Calculated properties

Compound & Theory & Tuned share of exact exchange at short range [%] & Spread of the Wannier function that it's tuned on [Å²] \\
\hline
ZnMgSi$_2$O$_6$ orthopyroxene & an optimally tuned hybrid (PBE-based) & 35.7 & 0.84 \\